Calculated properties

| formula | symmetry | functional | result |
|---|---|---|---|
| vacancy-ordered double perovskite Cs2PtBr6 | Fm-3m | r2SCAN+rVV10 | shear modulus 8.9 GPa; Young's modulus 22 GPa |
| YIrSb | Pnma | DFT-r2SCAN | bulk modulus 136 GPa |